Calculated properties

ZnAg$_4$Sr [P$\bar{6}$m2, No. 187] | PBEsol | B$_0$ 75 GPa
CuFeBa$_4$O$_4$F$_4$ [Cmmm, No. 65] | SevenNet-l3i5 (machine-learned potential) | B$_0$ 74 GPa